First-principles data

Compound & Space group & Case & Method & Result \\
\hline
Ni3Cd2Sn2 & C2/m, monoclinic & (110) surface plane, film 7.7 angstroms in thickness & PBE & density of states within about 0.2 eV of the Fermi energy 0.626 states/eV per atom \\
SnSiO4 & P-421m, tetragonal & (001) surface plane, film 11.9 angstroms in thickness & vdW-DF-cx & valence band maximum below the vacuum level 5.3 eV \\